Simulation summary

With PBE0-D3(BJ)//ωB97X-D3(BJ), we obtain for the gas-phase ion-pair formation e⁻ + nBu → 1-C4H8⁺ + H⁻ + e⁻ (parent molecule: butyl radical) (remark: not checked against measurements) a thermodynamic threshold (T = 0 K) of 10.12 eV.